First-principles data

cubic yttrium oxide [#206], Fe_Y defect, on the Y site with 6 O neighbours at a mean 2.28 Å, net spin 4 μB at charge -1 and 3 μB at charge -2, in a metastable form at charge -1 by DD-r2SCAN (remark: a lower electronic state was found; the host also self-traps holes; such values missed their lab check) -> vertical emission energy if radiative (hole capture at charge -2) 4.64 eV
diamond-cubic Ge [Fd-3m], In on Ge's site next to In on Ge's site, net spin 0 μB at charge 0 and 1 μB at charge -1 by DD-r2SCAN (remark: the pair isn't bound at some charges; such values missed their lab check) -> vertical emission energy if radiative (electron capture at charge 0) 0.36 eV, vertical photoionization energy (electron release from charge -1) 0.57 eV, vertical emission energy if radiative (hole capture at charge -1) 0.13 eV, vertical photoionization energy (hole release from charge 0) 0.35 eV
monoclinic ZrO2 [P21/c], Sr on Zr's site, net spin 0 μB at charge 0 and 1 μB at charge -1, in a metastable form at charge -1 by DD-r2SCAN (remark: one charge is never the lowest (negative U); such values missed their lab check) -> vertical emission energy if radiative (electron capture at charge 0) 0.15 eV
α-Al2O3 [R-3c], Cu on Al's site, net spin 2 μB at charge 0 and 1 μB at charge -1 by DD-r2SCAN (remark: such values missed their lab check) -> vertical emission energy if radiative (electron capture at charge 0) 5.45 eV, vertical photoionization energy (electron release from charge -1) 8.03 eV, vertical emission energy if radiative (hole capture at charge -1) 2.12 eV, vertical photoionization energy (hole release from charge 0) 4.70 eV
hafnium silicate (HfSiO4) [#141], Sn_Hf defect, net spin 1 μB at charge -1 and 0 μB at charge -2 by DD-r2SCAN (remark: one charge is never the lowest (negative U); such values missed their lab check) -> vertical emission energy if radiative (electron capture at charge -1) 1.27 eV, vertical photoionization energy (electron release from charge -2) 4.04 eV, vertical emission energy if radiative (hole capture at charge -2) 4.55 eV, vertical photoionization energy (hole release from charge -1) 7.31 eV
wurtzite aluminum nitride [#186], Li_Al defect, net spin 2 μB at charge 0 and 1 μB at charge -1 by hybrid DFT (HSE06) (remark: such energies were too low in their lab check) -> vertical emission energy if radiative (electron capture at charge 0) 3.77 eV, vertical photoionization energy (electron release from charge -1) 5.17 eV, vertical emission energy if radiative (hole capture at charge -1) 0.42 eV, vertical photoionization energy (hole release from charge 0) 1.82 eV
4H-silicon carbide, V_Si-O_i, on the quasi-cubic site of Si, net spin 1 μB at charge -1 and 0 μB at charge -2, in a metastable form at charge -1 by hybrid DFT (HSE06) (remark: the same atoms are lower as another defect; such energies were too low in their lab check) -> vertical emission energy if radiative (electron capture at charge -1) 0.16 eV, vertical photoionization energy (electron release from charge -2) 0.95 eV, vertical emission energy if radiative (hole capture at charge -2) 2.19 eV, vertical photoionization energy (hole release from charge -1) 2.98 eV
cubic gallium arsenide, C_As-V_Ga, net spin 1 μB at charge -1 and 2 μB at charge -2, in a metastable form at charge -1 by HISS (remark: may be a broken-symmetry spin state; the pair isn't bound at some charges; such values missed their lab check) -> vertical emission energy if radiative (electron capture at charge -1) 0.81 eV, vertical photoionization energy (hole release from charge -1) 0.91 eV